Calculated properties

[transition-state theory on optB88-vdW//r²SCAN+rVV10 (no better than guessing on published processes)] bare W(110) versus amorphous Si₃N₄ with 4.3 NH₂ and 4.3 NH per nm², initial uptake of Mo(CO)6 after the inhibitor trimethoxy(propyl)silane (100 Pa; a full layer wherever it stays), P_prec = 10 Pa (remark: r2SCAN+rVV10 missed its lab check on sticking probabilities; first steps on ideal surfaces, not a film's selectivity; one patch of a glass that a learned potential made; the limits are for a further step that takes 1 s or no time; the slab has a lower form; this approach missed its lab check on selectivity): lower limit of log10 of the uptake rate on W(110) over that on Si3N4 (150 °C) = 5.4, upper limit of log10 of the uptake rate on W(110) over that on Si3N4 (150 °C) = 10.4